Task: estimate the HSE06 result for Al2EuGaSi (space group I4mm, tetragonal).
Answer: formation energy -0.36 eV per atom

Q: What does evGW0@PBEsol give for CsLaSeTe (space group R3m, rhombohedral)?
A: The calculated band gap is 2.81 eV.